First-principles data

With DFT (r2SCAN), we obtain for Be_Ga in zinc blende GaSb (F-43m, no. 216) (charge -1, Td symmetry, atom: the defect's Be, with 4 Sb as neighbours) a largest principal self-force constant with all other atoms frozen of 6.03 eV/Å², an on-site force constant along the intermediate principal axis (all other atoms fixed) of 6.02 eV/Å² and a lowest eigenvalue of the single-atom Hessian (all other atoms frozen) of 6.00 eV/Å². Calculations on the (B_Ga + N_i) complex in alpha-GaN (charge -1, Cs symmetry, atom: the defect's B, with 4 N as neighbours) with DFT (r2SCAN) yield a largest principal self-force constant with all other atoms frozen of 35.8 eV/Å², an on-site force constant along the intermediate principal axis (all other atoms fixed) of 16.2 eV/Å² and a lowest eigenvalue of the single-atom Hessian (all other atoms frozen) of 11.2 eV/Å². With DFT (r2SCAN), we obtain for the (S_P + H_i) complex in ZB InP (charge 0, C3v symmetry, atom: the defect's H, with 1 In as neighbours) (remark: the structure may be metastable in r2SCAN) a largest principal self-force constant with all other atoms frozen of 6.56 eV/Å², an on-site force constant along the intermediate principal axis (all other atoms fixed) of 1.80 eV/Å², a lowest eigenvalue of the single-atom Hessian (all other atoms frozen) of 1.79 eV/Å² and a decrease in harmonic zero-point energy on replacing hydrogen with deuterium of 49 meV. With DFT (r2SCAN), we obtain for F on O's site next to Si on Y's site in cubic Y2O3 (Ia-3) (charge 0, C1 symmetry, atom: the defect's Si, with 3 O and 3 Y as neighbours) a largest principal self-force constant with all other atoms frozen of 30.5 eV/Å², an on-site force constant along the intermediate principal axis (all other atoms fixed) of 28.2 eV/Å² and a lowest eigenvalue of the single-atom Hessian (all other atoms frozen) of 21.9 eV/Å². With DFT (r2SCAN), we obtain for the (B_Si + V_O) complex in HfO4Si (I4_1/amd, no. 141) (charge 0, Cs symmetry, atom: the defect's B, with 3 O as neighbours) a largest principal self-force constant with all other atoms frozen of 47.0 eV/Å², an on-site force constant along the intermediate principal axis (all other atoms fixed) of 37.2 eV/Å² and a lowest eigenvalue of the single-atom Hessian (all other atoms frozen) of 13.7 eV/Å². With DFT (r2SCAN), we obtain for the (Li_Al + Si_Al) complex in wurtzite AlN (P6_3mc, no. 186) (charge -1, C1 symmetry, atom: the defect's Si, with 4 N as neighbours) a largest principal self-force constant with all other atoms frozen of 38.5 eV/Å², an on-site force constant along the intermediate principal axis (all other atoms fixed) of 29.0 eV/Å² and a lowest eigenvalue of the single-atom Hessian (all other atoms frozen) of 27.7 eV/Å². Calculations on the (As_Si + S_C) complex in 4H-CSi (4H polytype, charge +1, C3v symmetry, atom: the defect's S, with 3 Si and 1 As as neighbours) with DFT (r2SCAN) yield a largest principal self-force constant with all other atoms frozen of 21.2 eV/Å², an on-site force constant along the intermediate principal axis (all other atoms fixed) of 21.0 eV/Å² and a lowest eigenvalue of the single-atom Hessian (all other atoms frozen) of 14.2 eV/Å². With DFT (r2SCAN), we obtain for B_Mg in MgO (Fm-3m, no. 225) (charge -1, C4v symmetry, atom: the defect's B, with 1 O as neighbours) a largest principal self-force constant with all other atoms frozen of 25.9 eV/Å², an on-site force constant along the intermediate principal axis (all other atoms fixed) of 8.40 eV/Å² and a lowest eigenvalue of the single-atom Hessian (all other atoms frozen) of 8.17 eV/Å². Calculations on the (Si_In + V_In) complex in cubic In2O3 (charge -2, C1 symmetry, atom: the defect's Si, with 4 O as neighbours) with DFT (r2SCAN) yield a largest principal self-force constant with all other atoms frozen of 43.0 eV/Å², an on-site force constant along the intermediate principal axis (all other atoms fixed) of 38.8 eV/Å² and a lowest eigenvalue of the single-atom Hessian (all other atoms frozen) of 26.6 eV/Å². With DFT (r2SCAN), we obtain for the (Al_Si + Ni_i) complex in diamond cubic Si (charge -1, Cs symmetry, atom: the defect's Al, with 4 Si and 1 Ni as neighbours) a largest principal self-force constant with all other atoms frozen of 16.6 eV/Å², an on-site force constant along the intermediate principal axis (all other atoms fixed) of 10.5 eV/Å² and a lowest eigenvalue of the single-atom Hessian (all other atoms frozen) of 7.40 eV/Å².